Computed values

| Compound | System | Theory | Local spin population from Voronoi analysis [electrons] |
|---|---|---|---|
| beta-SiC | C monovacancy complexed with a substitutional O impurity at the C site, 3C polytype, charge +1, spin 1/2, about Cs symmetry, nucleus: Si with 4 C at 1.88 to 1.89 Å, 3.05 Å from the atom with the most spin, mean of 2 alike | PBEsol on HSE06 geometries | 0.013 |